Calculated properties

According to LAK ΔSCF on r2SCAN geometries, an In atom (neighbours O at 2.07, 2.09, 2.14, 2.15 and 2.24 Å; nearest metal Zn at 2.92 Å; 2.34 Å from the defect) at an O vacancy (charge +2; the missing O was bonded to 2 In and 1 Zn; nearest metals Zn at 2.3 Å, In at 2.3 Å, In at 2.5 Å, Zn at 3.0 Å and Zn at 3.1 Å) in non-crystalline In-Zn oxide of metal composition In:Zn = 5:1 (remark: not checked against measurements; a learned potential made the glass; without the cell's charged background, about 0.2 eV higher per unit of positive charge) has an In 3d core-level binding energy shift relative to the In average in the defect-free film of 0.35 eV.

At the LAK ΔSCF on r2SCAN geometries level, an In atom (with a share of the trapped electrons; neighbours O at 2.08, 2.14 and 2.17 Å; nearest metal In at 2.93 Å; 5.39 Å from the defect) at interstitial H (charge -1; as a hydroxyl; nearest metals Ga at 2.5 Å, In at 2.6 Å, In at 2.6 Å, Ga at 2.6 Å and In at 3.1 Å) in amorphous InGaZnO_x (In/Ga/Zn molar ratio 3/1/1) (remark: not checked against measurements; a learned potential made the glass; metals trap two of the electrons, and in HSE06 such forms are almost never as stable as charge +1; without the cell's charged background, about 0.2 eV higher per unit of positive charge) shows an In 3d core-level binding energy shift relative to the In average in the defect-free film of -0.05 eV.